DFT results

The (010) surface of B-type Sc<sub>2</sub>O<sub>3</sub> (C2/m, #12) (top layer Sc<sub>2</sub>O<sub>3</sub>, then Sc<sub>2</sub>O<sub>3</sub>, from the bulk band edges) was studied in HSE, where its VBM depth below vacuum equals 6.00 eV. Within HSE, the (101) surface of BaZnPF (P4/nmm) (ending in Ba over ZnF, from the bulk band edges) is found to have an EA of 1.43 eV. Within r2SCAN+rVV10 with HSE06 band edges, a cadmium-on-tellurium antisite defect in ordered Mg<sub>0.75</sub>Cd<sub>0.25</sub>Te (P-4m2, #115) (site 2g at 0 0.5 0.63) is found to have an unpaired electron count at charge +2 of 0.00, an unpaired electron count at charge +1 of 1, an unpaired electron count at charge 0 of 0.00, an unpaired electron count at charge -1 of 1 and an unpaired electron count at charge -2 of 0.00. Within r²SCAN, La in dilute solid solution in L12 FePt<sub>3</sub> (remark: it replaces Fe) is found to have a dissolution energy at saturation of 2.52 eV and a relaxation volume ΔV<sub>rel</sub> of 17.0 Å³ per solute atom. Within r²SCAN, a substitutional boron impurity at the magnesium site paired with a substitutional fluorine impurity at the oxygen site in rocksalt MgO (remark: B_Mg–F_O can rearrange into a lower defect) is found to have a (2+/+) thermodynamic transition level above the valence band edge of 4.25 eV, a (+/0) thermodynamic transition level above the valence band edge of 4.83 eV and an acceptor ionization energy (0/-) of 5.26 eV. Within r2SCAN+rVV10, the (0001) surface of tungsten molybdenum selenide (WMo<sub>2</sub>Se<sub>6</sub>) (P-6m2, #187) (top layer Se, then Mo, Se and Se) is found to have a surface energy γ of 0.13 J/m^2. Within r2SCAN with HSE06 band edges, an oxygen vacancy defect in Cd<sub>3</sub>SiO<sub>5</sub> (P4/nmm, #129) (site 2c at 0.25 0.25 0.89, in the growth that favours it most) (remark: further charges may be stable) is found to have a defect formation energy ΔH<sub>D</sub>,q (q = +2, E<sub>F</sub> = E<sub>V</sub>) of -3.56 eV, a defect formation energy ΔH<sub>D</sub>,q (q = +1, E<sub>F</sub> = E<sub>V</sub>) of -1.64 eV and a defect formation energy ΔH<sub>D</sub>,q (q = 0, E<sub>F</sub> = E<sub>V</sub>) of 0.34 eV. An oxygen vacancy defect in cubic antiperovskite Ca<sub>3</sub>GeO (in the growth that favours it most) was studied in r2SCAN with HSE06 band edges (remark: further charges may be stable), where its midgap formation energy equals 0.89 eV. A substitutional fluorine impurity at the sulfur site in 2H-SnS<sub>2</sub> (P-3m1, #164) was studied in DD-RSH-CAM (remark: further charges may be stable), where its (+/-) thermodynamic transition level above the valence band edge equals 2.41 eV and its (+/-) thermodynamic transition level below the conduction band edge equals 0.38 eV. The (0001) surface of strontium ruthenium oxide (SrRuO<sub>3</sub>) (R-3c, #167) (top layer half a layer of Ru, then SrO<sub>3</sub>) was studied in r²SCAN, where its Δz of surface Ru (positive away from the slab center) equals -0.61 Å. A substitutional magnesium impurity at the aluminum site in indium aluminum oxide (InAlO<sub>3</sub>) (P6<sub>3</sub>/mmc, #194) was studied in r2SCAN with HSE06 band edges (remark: further charges may be stable), where its acceptor ionization energy (0/-) equals 1.41 eV and its (0/-) thermodynamic transition level below the conduction band edge equals 2.65 eV. A substitutional fluorine impurity at the sulfur site in Cu<sub>2</sub>HgSiTe<sub>3</sub>S (Cm, #8) was studied in r2SCAN+rVV10 with HSE06 band edges (remark: further charges may be stable), where its (+/-) thermodynamic transition level above the valence band edge equals 0.71 eV and its (+/-) thermodynamic transition level below the conduction band edge equals 0.07 eV. The (20-1) surface of Ag<sub>2</sub>Al<sub>2</sub>SeS<sub>3</sub> (C2, #5) (top layer Ag, then S and, on the other side, top layer S, then Al) was studied in r²SCAN, where its mean E<sub>surf</sub> equals 0.50 J/m^2 and its directionally averaged mean tensile surface stress f equals -0.1 N/m. Within r²SCAN, the (041) surface of thulium rhenium boride (Tm<sub>2</sub>ReB<sub>6</sub>) (Pbam, #55) (top layer B, then 2 B) is found to have a work function Φ of 3.92 eV. A sulfur vacancy defect in zincblende CdS (in the growth that favours it most) was studied in r2SCAN with HSE06 band edges, where its defect formation energy ΔH<sub>D</sub>,q (q = +2, E<sub>F</sub> = E<sub>V</sub>) equals -1.21 eV, its defect formation energy ΔH<sub>D</sub>,q (q = +1, E<sub>F</sub> = E<sub>V</sub>) equals 0.56 eV, its defect formation energy ΔH<sub>D</sub>,q (q = 0, E<sub>F</sub> = E<sub>V</sub>) equals 1.39 eV and its defect formation energy ΔH<sub>D</sub>,q (q = -1, E<sub>F</sub> = E<sub>V</sub>) equals 4.00 eV. The (11-1) surface of Rb<sub>2</sub>C<sub>6</sub>O<sub>4</sub>Br<sub>2</sub>·2H<sub>2</sub>O (P2<sub>1</sub>/c, #14) (top layer Br (out of BrH), then half a layer of Rb<sub>2</sub>O<sub>2</sub>, H (out of BrH) and OH) was studied in r2SCAN+rVV10, where its isotropic surface stress f (tensile positive) equals 0.0 N/m.